Simulation summary

At the HSE06 hybrid DFT level, a Pd_{Sc} center in cubic Sc2O3 (Ia-3) (Wyckoff 8a site with 6 O neighbours, mean distance 2.12 Å, chemical potentials set to the elemental phases) (remark: a hybrid suits this metal reservoir poorly; not checked against measurements) shows a defect formation energy E^f for a mid-gap Fermi level of 8.88 eV, a stable charge state q at midgap E_F of -1 e, a ΔE_f(q = +1) with the Fermi energy at the VBM of 6.66 eV, a ΔE_f(q = 0) with the Fermi energy at the VBM of 9.05 eV, a ΔE_f(q = -1) with the Fermi energy at the VBM of 11.74 eV and a ΔE_f(q = -2) with the Fermi energy at the VBM of 15.80 eV. At the r²SCAN with HSE06 band edges level, a Mn_{i} center in zincblende ZnS (using elemental reference phases for the atomic chemical potentials) (remark: a lower state may be missing; not checked against measurements) shows a defect formation energy E^f for a mid-gap Fermi level of 1.48 eV and a stable charge state q at midgap E_F of 2 e.